{"formula": "rhombohedral InSiTe3", "sg": "R-3", "xc": "r²SCAN", "mass per unit volume [g/cm³]": 5.31, "cohesive energy (E_coh) [eV per atom]": 3.09}
{"formula": "orthorhombic BiCdO2I", "sg": "Cmcm", "xc": "r2SCAN+D4", "ΔH_f [eV per atom]": -1.2}
{"formula": "Ca2Mg3Ag", "sg": "P63/mmc", "xc": "r²SCAN", "ΔH_f [eV per atom]": -0.2}
{"formula": "orthorhombic NbMoB3", "sg": "Cmcm", "xc": "r²SCAN", "negative of the ratio of the real to the imaginary part of the permittivity at 450 nm": 0.19, "spectral reflectance at 450 nm [%]": 52, "polarization-dependent reflectance difference (450 nm) [points]": 6}